{"formula": "niobium nitride", "sg": "Fm-3m, no. 225", "case": "[111] tensile test at a constant confining pressure of 4 GPa, other stresses relaxed, stress and strain measured from the hydrostatically compressed state", "xc": "r2SCAN meta-GGA", "remark": "in r2SCAN the structure is unstable, or nearly so, even before it's strained", "Nb-N bond length (most elongated bond of this type) under a tensile strain of 12.5% [Å]": 2.227, "Nb-N bond length (most elongated bond of this type) under a tensile strain of 15% [Å]": 2.237, "Nb-N bond length (most elongated bond of this type) under a tensile strain of 17.5% [Å]": 2.250, "Nb-N bond length (most elongated bond of this type) under a tensile strain of 20% [Å]": 2.264, "Nb-N bond length (most elongated bond of this type) under a tensile strain of 22.5% [Å]": 2.279, "Nb-N bond length (most elongated bond of this type) under a tensile strain of 25% [Å]": 2.296}